DFT results

Crystal	System	Method	Remark	Result
Zn in place of one Rh atom in the top plane of the Rh(110) surface	-	RPBE on rescaled rev-vdW-DF2 geometries	the same calculation in rev-vdW-DF2 missed its lab check on pure metals	substitution energy (Zn taken from solid Zn, Rh returned to solid Rh) -1.23 eV; segregation energy (from the like site 5.2 Å deep, negative if this site is favored) -0.72 eV
C_Ti defect 1.8 Å beneath the Si-terminated (111) surface of C54-TiSi$_{2}$	axes a < b < c, C relaxes off the site	r2SCAN+rVV10 on rescaled rev-vdW-DF2 geometries	the same calculation in rev-vdW-DF2 missed its lab check on pure metals; the clean surface is partly reconstructed	substitution energy (C taken from gaseous CH4 minus 2 H2, Ti returned to solid Ti) 5.43 eV
Mo in place of one Ru atom 2.2 Å below the Ru/Si-terminated CsCl-type RuSi(110) surface	-	r2SCAN+rVV10 on rescaled rev-vdW-DF2 geometries	the same calculation in rev-vdW-DF2 missed its lab check on pure metals	substitution energy (Mo taken from solid Mo, Ru returned to solid Ru) 1.61 eV; segregation energy (from the like site 4.2 Å deep, negative if this site is favored) 0.32 eV
substitutional Si atom in the top layer of Ir(111)	-	RPBE on rescaled rev-vdW-DF2 geometries	the same calculation in rev-vdW-DF2 missed its lab check on pure metals	substitution energy (Si taken from solid Si, Ir returned to solid Ir) -0.97 eV; segregation energy (from the like site 4.4 Å deep, negative if this site is favored) -0.73 eV
In in place of one Pt atom 1.0 Å below the Si-terminated PtSi(011) surface	axes b < a < c, In relaxes off the site	r2SCAN+rVV10 on rescaled rev-vdW-DF2 geometries	the same calculation in rev-vdW-DF2 missed its lab check on pure metals	substitution energy (In taken from gaseous InH3 minus 3/2 H2, Pt returned to solid Pt) -0.74 eV
Al-terminated Al3Ta(110) slab with Cl substituted at one Al site 4.0 Å below the surface	-	RPBE on rescaled rev-vdW-DF2 geometries	the same calculation in rev-vdW-DF2 missed its lab check on pure metals	substitution energy (Cl taken from gaseous HCl minus ½ H2, Al returned to solid Al) 4.09 eV
Al_Mo substitutional defect in the outermost plane of the stepped Mo(321) facet	-	r2SCAN+rVV10 on rescaled rev-vdW-DF2 geometries	the same calculation in rev-vdW-DF2 missed its lab check on pure metals	substitution energy (Al taken from solid Al, Mo returned to solid Mo) -1.58 eV; segregation energy (from the like site 4.0 Å deep, negative if this site is favored) -1.02 eV
one Ge atom filling a monovacancy 1.5 Å beneath the W(100) surface	-	RPBE on rescaled rev-vdW-DF2 geometries	the same calculation in rev-vdW-DF2 missed its lab check on pure metals	substitution energy (Ge taken from solid Ge, W returned to solid W) 1.19 eV; segregation energy (from the like site 4.6 Å deep, negative if this site is favored) -0.36 eV
P in place of one Ir atom 2.3 Å below the Al/Ir-terminated IrAl(110) surface	P relaxes off the site	RPBE on rescaled rev-vdW-DF2 geometries	the same calculation in rev-vdW-DF2 missed its lab check on pure metals	substitution energy (P taken from gaseous PH3 minus 3/2 H2, Ir returned to solid Ir) 2.41 eV; segregation energy (from the like site 4.4 Å deep, negative if this site is favored) -0.91 eV
Ga_Si in TaSi$_{2}$(10$\bar{1}$2) (Si termination, depth 4.2 Å)	-	RPBE on rescaled rev-vdW-DF2 geometries	the same calculation in rev-vdW-DF2 missed its lab check on pure metals	substitution energy (Ga taken from gaseous GaH3 minus 3/2 H2, Si returned to solid Si) -0.59 eV
one Al atom filling a monovacancy 4.6 Å beneath the Ta(110) surface	-	rev-vdW-DF2	this method missed its lab check on pure metals	substitution energy (Al taken from solid Al, Ta returned to solid Ta) -0.32 eV
As in place of one N atom 2.1 Å below the TiN(100) surface	-	BEEF-vdW on rescaled rev-vdW-DF2 geometries	the same calculation in rev-vdW-DF2 missed its lab check on pure metals	substitution energy (As taken from gaseous AsH3 minus 3/2 H2, N returned to gaseous NH3 minus 3/2 H2) 4.45 eV
Mg substituting for one Al atom in the outermost atomic layer of Al-terminated θ-CuAl$_{2}$(001)	-	rev-vdW-DF2	this method missed its lab check on pure metals; run without spin, though it may be magnetic	substitution energy (Mg taken from solid Mg, Al returned to solid Al) -0.26 eV; segregation energy (from the like site 4.7 Å deep, negative if this site is favored) -0.30 eV
Mg in place of one Si atom in the top plane of the Si-terminated IrSi(011) surface	axes b < a < c	rev-vdW-DF2	this method missed its lab check on pure metals	substitution energy (Mg taken from solid Mg, Si returned to solid Si) 0.29 eV
Pt in place of one Si atom 4.9 Å below the Ni/Si-terminated NiSi(111) surface	axes b < a < c	r2SCAN+rVV10 on rescaled rev-vdW-DF2 geometries	the same calculation in rev-vdW-DF2 missed its lab check on pure metals	substitution energy (Pt taken from solid Pt, Si returned to solid Si) 1.49 eV
Cu_Si in NbSi$_{2}$(10$\bar{1}$2) (Si termination, depth 4.1 Å)	-	RPBE on rescaled rev-vdW-DF2 geometries	the same calculation in rev-vdW-DF2 missed its lab check on pure metals	substitution energy (Cu taken from solid Cu, Si returned to solid Si) 1.48 eV
Si-terminated MnP-type RhSi(011) with one Si atom replaced by Al at a depth of 1.4 Å	axes b < a < c	rev-vdW-DF2	this method missed its lab check on pure metals	substitution energy (Al taken from solid Al, Si returned to solid Si) 0.34 eV; segregation energy (from the like site 4.2 Å deep, negative if this site is favored) 0.12 eV
substitutional Ta atom in the top layer of Nb(110)	-	BEEF-vdW on rescaled rev-vdW-DF2 geometries	the same calculation in rev-vdW-DF2 missed its lab check on pure metals	substitution energy (Ta taken from solid Ta, Nb returned to solid Nb) 0.18 eV; segregation energy (from the like site 4.6 Å deep, negative if this site is favored) 0.20 eV
Rh_Ti in a-TiSi	mean over sites	RPBE on r2SCAN geometries	not checked against measurements; a learned potential made the glass	substitution energy (against bulk Rh and bulk Ti) -0.16 eV
one Ge atom filling a monovacancy 2.3 Å beneath the Pt(111) surface	-	r2SCAN+rVV10 on rescaled rev-vdW-DF2 geometries	the same calculation in rev-vdW-DF2 missed its lab check on pure metals	substitution energy (Ge taken from solid Ge, Pt returned to solid Pt) -1.08 eV; segregation energy (from the like site 4.6 Å deep, negative if this site is favored) -0.16 eV
N in place of one Si atom 4.4 Å below the Co/Si-terminated CoSi(100) surface	-	rev-vdW-DF2	this method missed its lab check on pure metals; the clean slab may be magnetic	substitution energy (N taken from gaseous NH3 minus 3/2 H2, Si returned to solid Si) 4.27 eV
one nickel atom incorporated on the tungsten sublattice of tetragonal WSi$_{2}$ at 1.2 Å below the silicon-terminated (112) face	-	BEEF-vdW on rescaled rev-vdW-DF2 geometries	the same calculation in rev-vdW-DF2 missed its lab check on pure metals	substitution energy (Ni taken from ferromagnetic solid Ni, W returned to solid W) 0.68 eV; segregation energy (from the like site 5.1 Å deep, negative if this site is favored) -0.69 eV
one Cl atom filling a monovacancy 4.5 Å beneath the Pd(111) surface	-	rev-vdW-DF2	this method missed its lab check on pure metals	substitution energy (Cl taken from gaseous HCl minus ½ H2, Pd returned to solid Pd) 2.04 eV
Mg_Si in CoSi$_{2}$(111) (Si termination, depth 4.5 Å)	-	r2SCAN+rVV10 on rescaled rev-vdW-DF2 geometries	the same calculation in rev-vdW-DF2 missed its lab check on pure metals; the thin clean slab is slightly more stable with its upper planes slid	substitution energy (Mg taken from solid Mg, Si returned to solid Si) 1.53 eV; segregation energy (from the like site 6.1 Å deep, negative if this site is favored) 0.02 eV